DFT results

[rev-vdW-DF2] beta-PtI2 (P21/c, monoclinic), +4.5% shear strain between [100] and [010]: mean nearest-neighbor separation = 2.625 Å, shortest I–neighbor distance in the first coordination shell = 2.613 Å, maximum distance from I to its first-shell neighbors = 2.667 Å
[r²SCAN] ordered Ge0.5Si0.5O2 (P21/c, monoclinic), +2.25% uniaxial strain along [001], other dimensions held: mean nearest-neighbor separation = 1.794 Å, shortest Ge–neighbor distance in the first coordination shell = 1.878 Å, maximum distance from Ge to its first-shell neighbors = 1.905 Å
[GGA-PBEsol] BN, 2D form, +2% biaxial strain in its plane: mean nearest-neighbor separation = 1.475 Å, thickness between the outermost atoms = 0.000 Å, shortest B–neighbor distance in the first coordination shell = 1.475 Å, maximum distance from B to its first-shell neighbors = 1.475 Å
[r²SCAN] ordered Ba0.5Ca0.5HfO3 (Fm-3m, cubic), on the lattice of BaCaTi2O6: mean nearest-neighbor separation = 2.127 Å, ⟨d_NN⟩ (Hf site, 6-fold coordination) = 1.964 Å
[r²SCAN] ordered GaP0.5As0.5 (Cm, monoclinic), on the lattice of In2PAs: mean nearest-neighbor separation = 2.579 Å, ⟨d_NN⟩ (Ga site, 4-fold coordination) = 2.601 Å
[GGA-PBE] Li2BC2 (I4/mmm, tetragonal), on the lattice of Sc2BC2: mean nearest-neighbor separation = 1.685 Å, ⟨d_NN⟩ (Li site, 5-fold coordination) = 2.337 Å
[GGA-PBEsol] Li7BiO6 (R3, rhombohedral), on the lattice of Li7NbO6: mean nearest-neighbor separation = 1.873 Å, ⟨d_NN⟩ (Bi site, 6-fold coordination) = 2.093 Å
[GGA-PBE] Hf3Zr2CN4 (R3m), on the lattice of Hf3Ti2CN4: mean nearest-neighbor separation = 2.219 Å, ⟨d_NN⟩ (Zr site, 6-fold coordination) = 2.237 Å
[GGA-PBEsol] ordered Ga0.6Al0.4Sb (R3m, rhombohedral), +3% uniaxial strain along [1-100], other dimensions held: mean nearest-neighbor separation = 2.671 Å, shortest Sb–neighbor distance in the first coordination shell = 2.659 Å, maximum distance from Sb to its first-shell neighbors = 2.704 Å
[GGA-PBE] CuAlO2 (R3m, rhombohedral), on the lattice of CuGaO2: mean nearest-neighbor separation = 1.868 Å, ⟨d_NN⟩ (Al site, 4-fold coordination) = 1.907 Å
[GGA-PBEsol] BaScGeH (P3m1, trigonal), on the lattice of BaAlGeH: mean nearest-neighbor separation = 2.262 Å, mean first-shell distance ⟨R⟩ for the Sc site = 1.986 Å
[GGA-PBEsol] Hf2TiS6, 2D form, +1% biaxial strain in its plane: mean nearest-neighbor separation = 2.474 Å, thickness between the outermost atoms = 2.921 Å, shortest Ti–neighbor distance in the first coordination shell = 2.428 Å, maximum distance from Ti to its first-shell neighbors = 2.449 Å
[r²SCAN] ordered NiHf0.5Ti0.5O3 (R3, rhombohedral), +1.6% biaxial strain in the (0001) plane, other dimensions held: mean nearest-neighbor separation = 1.984 Å, shortest Ni–neighbor distance in the first coordination shell = 2.057 Å, maximum distance from Ni to its first-shell neighbors = 2.169 Å
[r2SCAN+D3(BJ)] Mo4S7Se (Cm), +1.5% uniaxial strain along [010], other dimensions held: mean nearest-neighbor separation = 2.409 Å, shortest S–neighbor distance in the first coordination shell = 2.390 Å, maximum distance from S to its first-shell neighbors = 2.414 Å
[GGA-PBE] B2 TaMo, +1.5% biaxial strain in the (111) plane, other dimensions held: mean nearest-neighbor separation = 2.797 Å, shortest Ta–neighbor distance in the first coordination shell = 2.797 Å, maximum distance from Ta to its first-shell neighbors = 2.834 Å
[GGA-PBEsol] MnFeP2Se6, sheet (remark: doubtful: the run may have ended in a false, metastable or unconverged electronic or spin state): mean nearest-neighbor separation = 2.293 Å, length of lattice vector a = 6.181 Å